First-principles data

Compound; Symmetry; Case; Functional; Remark; Specific surface energy [J/m²]
Mg3Pd4Sb; R-3m; (11-20) face; r2SCAN+rVV10; -; 1.19
Zr5Rh2In4; Pbam; (120) surface; r²SCAN; -; 1.62
In7PdSe20; P1; (100) face; r2SCAN+rVV10; -; 0.24
Cu4Ge4Sr3; Immm; (114) face; r2SCAN+rVV10; -; 1.01
Mg5Zn6; P3m1; (10-11) face; r²SCAN; -; 0.88
CdMgO4Zn2; Pm; (100) face; r²SCAN; -; 1.03
DyAl; Pm-3m; (221) surface; r²SCAN; -; 1.30
sodium tellurite (Na2TeO3); P2_1/c; (100) face; r²SCAN; -; 0.24
Ta3WRu; Cmcm; (150) surface; r²SCAN; -; 3.30
Co3Os4; R-3m; (10-17) face; r²SCAN; -; 2.43
MoGa2; P6222; (10-10) surface; r²SCAN; -; 1.32
Cu2SiTe3; Cc; (13-3) surface; r2SCAN+rVV10; may be polar; 0.50